| Compound | Symmetry | Case | Functional | Result |
|---|---|---|---|---|
| NbO-type tungsten mononitride | - | biaxially strained by -1% in the (001) plane | LDA | DOS within ~0.2 eV of EF 0.290 states/eV per atom; energy relative to the unstrained structure 7.654 meV per atom; mean in-plane stress (negative in compression) -10.79 GPa |
| CoMo3 | Immm | +1% uniaxial strain along [001] | PBEsol | DOS within ~0.2 eV of EF 1.064 states/eV per atom; average electron speed at the Fermi level 3.463 10⁵ m/s; spin polarisation in the vicinity of the Fermi level -21.09 %; highest spin moment of any atom 1.134 μB; energy relative to the unstrained structure 0.921 meV per atom; uniaxial stress σ (positive in tension) 2.196 GPa |
| Mg3Y2La | P4/mmm, No. 123 | lattice parameters set to Mg3Y2Sc values | HSE06 | DOS within ~0.2 eV of EF 0.950 states/eV per atom |
| RhCuTe4 | P2/m, No. 10 | at a pressure of 4 GPa | r2SCAN | DOS within ~0.2 eV of EF 0.384 states/eV per atom |
| VTaGe4 | C2/m, No. 12 | at a pressure of 5 GPa | r2SCAN | DOS within ~0.2 eV of EF 0.322 states/eV per atom |
| V6AlZn | Amm2, No. 38 | - | r2SCAN | DOS within ~0.2 eV of EF 0.869 states/eV per atom |
| Zr3Ga | Pm-3m | on the lattice of Zr3Sn | PBEsol | DOS within ~0.2 eV of EF 0.784 states/eV per atom; average electron speed at the Fermi level 3.332 10⁵ m/s; orientationally averaged unscreened plasma frequency 3.776 eV; orientation-averaged ρλ product 14.28 10⁻¹⁶ Ω m² |
| Ti3Ir2ZnGa2Al | Amm2, No. 38 | - | WC | DOS within ~0.2 eV of EF 0.748 states/eV per atom |